DFT results

Formula & Symmetry & System & Method & Remark & Result \\
\hline
the gas-phase dissociative electron attachment e⁻ + GeO(OH)2 → Ge(OH)2⁻ + O & - & - & r2SCAN-D4//ωB97X-D3(BJ) & not checked against measurements & thermochemical onset at 0 K 3.42 eV \\
HfCl₂⁺ + O + 2e⁻ channel in electron ionization of gaseous HfOCl₂ & - & - & PBE0-D3(BJ)//ωB97X-D3(BJ) & not checked against measurements & thermochemical onset at 0 K 14.56 eV \\
bare Mo(110) surface & - & reaction NMe3 → C3H8N* + H* (by C-H scission; NMe3 = trimethylamine), 1.12 nm² cell & RPBE//r2SCAN+rVV10 & r2SCAN+rVV10 missed its lab check on barriers & surface reaction barrier starting from the adsorbed state 0.74 eV; ΔE‡ relative to the separated reactants 0.62 eV \\
gaseous ZrF2(NH2) & - & name: amidodifluorozirconium & binary-encounter-Bethe (BEB) theory on Hartree-Fock orbitals with an ωB97M-V threshold & not checked against measurements; Hartree-Fock's electronic state may differ from DFT's & Maxwell-averaged electron ionisation rate coefficient ⟨σv⟩ at T_e = 2 eV 4.7e-16 m³/s; Maxwell-averaged electron ionisation rate coefficient ⟨σv⟩ at T_e = 3 eV 2.4e-15 m³/s; Maxwell-averaged electron ionisation rate coefficient ⟨σv⟩ at T_e = 5 eV 1.2e-14 m³/s; Maxwell-averaged electron ionisation rate coefficient ⟨σv⟩ at T_e = 10 eV 5.4e-14 m³/s \\
one neon atom on suspended defect-free monolayer 1H-WSe₂ & - & - & HSE06-D3(BJ) on r2SCAN+rVV10 geometries & r2SCAN+rVV10 missed its lab check on the few such cases measured & physisorption energy (negative if bound) -0.032 eV; ΔE (in-pore well, vs. free gas) 7.78 eV \\
vapor-phase ligand metathesis of SnCl₄ with SiH₂I₂ giving SnCl₃I and SiH₂ClI & - & - & PBE0-D3(BJ)//ωB97X-D3(BJ) & not checked against measurements & H(products) − H(reactants) at 298 K -35.2 kJ mol⁻¹ \\
amorphous In-Ga oxide (In:Ga = 1:5) & - & Ga atom (bonded to 5 O and 1 H; to 6 O without the defect; 1.98 Å from the defect) at an O vacancy holding one H (charge -1; as H on metal; the missing O was bonded to 3 Ga; nearest metals Ga at 1.9 Å, Ga at 2.0 Å, Ga at 2.6 Å, Ga at 3.2 Å and Ga at 3.4 Å) & r2SCAN & such values missed their lab check; a learned potential made the glass; metals trap two of the electrons, and in HSE06 such forms are almost never as stable as charge +1 & C_Q (e²qQ/h) of ⁷¹Ga 26.5 MHz; EFG asymmetry parameter η 0.27 \\
amorphous indium gallium oxide with an atomic In:Ga ratio of 1:1 & - & O atom (bonded to 3 In and 1 Ga; 3.01 Å from the defect) at interstitial H (charge +1; as a hydroxyl; nearest metals Ga at 2.4 Å, In at 2.6 Å, In at 2.6 Å, In at 2.9 Å and In at 3.2 Å) & r2SCAN & not checked against measurements; a learned potential made the glass; without the cell's charged background, about 0.2 eV higher per unit of positive charge; with the core hole its sign may differ & O 1s XPS binding energy shift (initial-state approximation) referenced to the mean of all O sites in the defect-free film 0.02 eV; O 1s binding energy shift in the initial-state approximation, relative to the same atom without the defect 0.09 eV \\
2H-MoS2 & P63/mmc & interstitial C & HSE06 & a lower state may be missing; this method missed its lab check & ε(−/0) − E_v 0.75 eV; E_c − ε(−/0) 0.70 eV \\
ZrSi2 & Cmcm & (021) surface, outer planes as cut: Si/Si/Zr/Zr at depths of 0.0/0.4/1.0/1.3 Å, axes: 3.7 × 14.8 × 3.7 Å & r2SCAN+rVV10//rev-vdW-DF2 & not checked against measurements & surface energy per unit area 1.68 J/m2 \\
m-hafnium(IV) oxide & - & Au interstitial, in its lowest form at each charge & r2SCAN & not checked against measurements & lowest principal value of the defect elastic dipole, q = +3, Fermi energy at the valence-band maximum (expansion positive) 11.2 eV; elastic dipole P_mid (intermediate eigenvalue, positive for outward expansion of the crystal), charge +3, E_F = VBM 20.1 eV; largest principal elastic dipole component, q = +3, Fermi level referenced to and set at the VBM (positive sign for lattice dilation) 24.1 eV \\
dehydrated a-SiO₂ (strained, exposed Si sites, 1.4 free OH nm⁻²) & - & surface Si atom (bonded to 3 O, and to O of the adsorbate; 1.3 Å below the adsorbate-free surface's top heavy atom) beside reacted CO2 (inserted into a surface Si-O bond), coverage 0.69 per nm² & HSE06 ΔSCF on r2SCAN+rVV10 geometries & its lab check passed, but had no case like this; one small patch, and a learned potential made the glass; the surface is metastable, as it has a lower form; other products may be lower & E_B(Si 2p3/2) (adsorbate-free surface E_vac = 0, calibrated to one experimental line) 108.79 eV; Si 2p3/2 core-level shift with respect to the substrate line -0.06 eV \\
gaseous SiH2F2 & - & name: difluorosilane & CCSD(T)//ωB97X-D3(BJ) & - & vertical IE 13.09 eV; first adiabatic ionization energy 12.12 eV \\
reaction CoCp(CO)2* + H* → Co(CO)2* + CpH* on Al/Co-terminated CoAl(110) & - & - & harmonic transition-state theory on rev-vdW-DF2 & this method missed its lab check on barriers; only an estimate, as no saddle converged & log10(k_rev/s⁻¹) at 300 °C, per site at unit coverages 5.4 \\
a-Si₃N₄ with 4.3 NH₂/nm² and 4.3 NH/nm² & - & tetrakis(dimethylamido)hafnium adsorbed on a full inhibitor layer of acetic acid (bound by AcOH + NH2* → C2H3O2* + NH3; 4.3 per nm²), 1.16 nm² cell, gas at 10 Pa & transition-state theory on ωB97M-V//r2SCAN+rVV10 & not checked against measurements; one patch of a glass that a learned potential made; the slab has a lower form; with estimated vibrations & log10 θ_eq of the intact molecule at 250 °C, neglecting reactions -6.6 \\
bare Ru(0001) surface & - & reaction [C6H13S]* + Ru(tmm)(CO)3 → [C6H13S]Ru(tmm)(CO)2* + CO (Ru(tmm)(CO)3 = tricarbonyl(trimethylenemethane)ruthenium) at a full inhibitor layer of hexanethiol (bound by HexSH → C6H13S* + ½ H2; 5.7 per nm²), 1.57 nm² cell, gas at 10 Pa & transition-state theory on optB88-vdW//r2SCAN+rVV10 & not checked against measurements; a higher saddle may lie on the way; a spectator ligand has slipped on or left its metal; from a constrained structure, not a true saddle; with estimated vibrations & log₁₀ of the net reaction rate per surface site (s⁻¹) at 150 °C, side reactions ignored -32.3; log₁₀ of the net reaction rate per surface site (s⁻¹) at 250 °C, side reactions ignored -26.4; log₁₀ of the net reaction rate per surface site (s⁻¹) at 350 °C, side reactions ignored -22.3 \\
interstitial H near the interface of Al2O3 on Al0.25Ga0.75N(0001) & - & 4.6 Å into the Al0.25Ga0.75N from interface 1, the Ga face, (0001), of Al0.25Ga0.75N against Al2O3, bonded to 1 N at charge +1, bonded to 1 Al + 2 Ga at charge -1, Fermi level at the VBM of Al0.25Ga0.75N, against H2 molecules & r2SCAN & one site in one model; the H stays a proton, with its electrons on the stack's own atoms; not checked against measurements & formation energy (q = 0) 2.80 eV \\
one hydrogen atom introduced into the amorphous Mo₂C structure & - & in one cell, at the most stable site, with nearby atoms Mo 1.88, Mo 2.01, Mo 2.11, Mo 2.12 Å away & r2SCAN & a learned potential made the glass & partial charge on hydrogen from Bader analysis -0.44 e; H partial volume (approx.) 1.7 Å³; maximum host-atom displacement (Mo atom) 0.05 angstrom \\
amorphous In-Ga-Zn-O (In:Ga:Zn = 1:4:1) & - & O atom (bonded to 1 In and 2 Ga; 2.66 Å from the defect) at interstitial H (charge -1; as H on metal; nearest metals Ga at 1.6 Å, Ga at 1.7 Å, Ga at 2.9 Å, Ga at 3.1 Å and Ga at 3.2 Å) & HSE06 on r2SCAN geometries & such values missed their lab check; a learned potential made the glass; usually not the lowest form at this charge & ¹⁷O quadrupolar coupling constant C_Q 5.37 MHz \\
the reaction Al(CH3)2(Cp)* → Al(CH3)(Cp)* + CH3* on Al-terminated RuAl(100) & - & - & optB88-vdW//rev-vdW-DF2 & this method puts whole depositions too far uphill & ΔE_rxn (species adsorbed separately) 0.14 eV \\
TaNCl₄* → TaCl₄* + N* on ε-TaN(101̄1) (N-terminated) & - & - & r2SCAN+rVV10//rev-vdW-DF2 & the same calculation in rev-vdW-DF2 missed its lab check; the barrier may be far too high, as the path may not begin at the reactant's lowest pose; only an estimate, as no saddle converged & barrier height from the adsorbed reactant to the transition state 0.57 eV \\
gas-phase ion-pair formation e⁻ + GeCl(NMe2) → Ge(NMe2)⁺ + Cl⁻ + e⁻ & - & - & ωB97M-V//ωB97X-D3(BJ) & not checked against measurements & thermochemical onset at 0 K 7.03 eV \\
IGZO (ZnInGaO₄) & R3m & Mg substituting for In, ordered model, charge +1, no free-carrier scattering, averaged over directions & r2SCAN + T-matrix and Boltzmann transport & this method missed its lab check on dopants that give free carriers; the defect's scattering is probably a little low; the real, disordered material conducts heat much less well & phononic thermal conductivity at 300 K with 1 × 10¹⁷ defects per cubic centimeter 24.8 W/m·K; lattice thermal conductivity at 300 K for a defect concentration of 1 × 10¹⁸ cm⁻³ 24.6 W/m·K; phononic thermal conductivity at 300 K with 1 × 10¹⁹ defects per cubic centimetre 23.7 W/m·K; lattice contribution to the thermal conductivity at 300 K with 1 × 10²⁰ defects per cm³ 18.5 W/m·K; lattice thermal conductivity at 300 K for a defect concentration of 1 × 10²¹ cm⁻³ 9.37 W/m·K \\
amorphous In-Ga-Zn-O (In:Ga:Zn = 1:1:2) & - & Zn atom (neighbours O at 1.89, 1.92 and 1.94 Å; H at 1.75 Å; nearest metal Ga at 2.92 Å; 1.75 Å from the defect) at an O vacancy holding one H (charge +1; as H on metal; the missing O was bonded to 2 In and 2 Zn; nearest metals Zn at 1.9 Å, In at 2.1 Å, In at 2.5 Å, Zn at 3.0 Å and Ga at 3.4 Å) & r2SCAN & such values missed their lab check; a learned potential made the glass & nuclear quadrupole coupling constant C_Q of ⁶⁷Zn 19.7 MHz; EFG asymmetry parameter η 0.49 \\